Calculated properties

Formula	System	Method	Remark	Ground-state QTAIM charge of Ru [e]	Q_Bader of Ru (final state, incl. core-hole charge) [e]
Ru(0001), with a full layer of H in fcc hollows	surface Ru atom (bonded to 3 H and 9 Ru, and to Co of the adsorbate; level with the adsorbate-free surface's top heavy atom) beside reacted Co(CO)3(NO) (turned into C3HCoNO4 (with H from the slab, on H and Ru)), coverage 0.99 per nm²	r2SCAN on r2SCAN+rVV10 geometries	other products may be lower	0.15	-0.17
bare RuAl(110)	surface Ru atom (bonded to 6 Al and 4 Ru, and to N of the adsorbate; 0.2 Å above the adsorbate-free surface's top heavy atom) beside intact adsorbed MeNH2, coverage 1.00 per nm²	r2SCAN on r2SCAN+rVV10 geometries	-	-1.50	-1.37